Computed values

PBEsol run on Y2HfTiC8 [Pmmm], 1 + 1 superlattice finished: average nearest-neighbor distance around Ti (CN = 12) = 2.335 Å
PBEsol run on W2TiRuIr4 [Pmm2], 1 + 1 superlattice finished: average nearest-neighbor distance around Ti (CN = 12) = 2.743 Å